DFT results

Formula  Symmetry  Theory  Result
MgNi2WO6  R3  HSE06  maximum absolute site-projected moment within Ni spheres 1.69 Bohr magnetons
BaZn$_{2}$Ga$_{2}$  I4/mmm  r2SCAN  Ba 5p electron count per atom (filled states) 6.0; occupied Ba 5p band center relative to the Fermi level -13.26 eV; Zn 3d electron count per atom (filled states) 10; occupied Zn 3d band center relative to the Fermi level -7.28 eV; Ga 4s electron count per atom (filled states) 1.5; occupied Ga 4s band center relative to the Fermi level -6.08 eV
Sr$_{2}$Ir$_{3}$Zn$_{2}$  C2/m  r2SCAN  g(E$_{F}$) 0.31 per eV per atom
SrLa$_{2}$Co$_{3}$O$_{9}$  P-1  r2SCAN+U  effective mass of electrons 1.20 m₀